Simulation summary

SrGa2Te4 (I4/m) was studied in r2SCAN+rVV10, where its average QTAIM charge of Sr equals 1.56 e, its average QTAIM charge of Ga equals 0.70 e and its average QTAIM charge of Te equals -0.74 e.

Within r2SCAN, Ba$_2$Mg$_6$Zn$_3$ (P$\bar{6}$2m, No. 189) is found to have an average QTAIM charge of Ba of 1.15 e, an average QTAIM charge of Mg of 0.71 e and an average QTAIM charge of Zn of -2.18 e.

SrPd$_4$Ga$_8$ (I4/mmm, No. 139) was studied in r2SCAN, where its average QTAIM charge of Sr equals 1.34 e, its average QTAIM charge of Pd equals -0.68 e and its average QTAIM charge of Ga equals 0.17 e.

NASICON-type NaHf$_2$(AsO$_4$)$_3$ was studied in r2SCAN, where its average QTAIM charge of Na equals 0.91 e, its average QTAIM charge of Hf equals 2.83 e, its average QTAIM charge of As equals 2.94 e and its average QTAIM charge of O equals -1.28 e.

Zr$_2$NbRu$_5$Si$_2$ (P4/mbm, No. 127) was studied in r2SCAN, where its average QTAIM charge of Zr equals 1.74 e, its average QTAIM charge of Nb equals 1.24 e, its average QTAIM charge of Ru equals -1.15 e and its average QTAIM charge of Si equals 0.52 e.

Within r2SCAN+rVV10, CePtSb (F$\bar{4}$3m, No. 216) is found to have an average QTAIM charge of Ce of 1.56 e, an average QTAIM charge of Pt of -1.23 e and an average QTAIM charge of Sb of -0.33 e.

Within r2SCAN+rVV10, Sr$_2$Sn(Se$_4$)(OH)$_6$·6H$_2$O (P$\bar{1}$, No. 2) is found to have an average QTAIM charge of Sr of 1.70 e, an average QTAIM charge of Sn of 2.60 e, an average QTAIM charge of O of -1.27 e, an average QTAIM charge of H of 0.59 e and an average QTAIM charge of Se of -0.33 e.

Sm$_2$Zn$_{17}$ (P6$_3$/mmc, No. 194) was studied in r2SCAN, where its average QTAIM charge of Sm equals 1.45 e and its average QTAIM charge of Zn equals -0.17 e.

SrAg3Au (I4mm) was studied in r2SCAN, where its average QTAIM charge of Sr equals 1.44 e, its average QTAIM charge of Ag equals -0.19 e and its average QTAIM charge of Au equals -0.86 e.

Within r2SCAN, Ba$_6$Zn$_2$In (Immm, No. 71) is found to have an average QTAIM charge of Ba of 0.86 e, an average QTAIM charge of Zn of -1.32 e and an average QTAIM charge of In of -2.10 e.

SrCa$_2$Bi$_2$ (P$\bar{3}$m1, No. 164) was studied in r2SCAN+rVV10, where its average QTAIM charge of Sr equals 1.42 e, its average QTAIM charge of Ca equals 1.37 e and its average QTAIM charge of Bi equals -2.08 e.

AgCu$_2$TeSe$_4$ (I$\bar{4}$2m, No. 121) was studied in r2SCAN+rVV10, where its average QTAIM charge of Ag equals 0.32 e, its average QTAIM charge of Cu equals 0.46 e, its average QTAIM charge of Te equals 0.72 e and its average QTAIM charge of Se equals -0.49 e.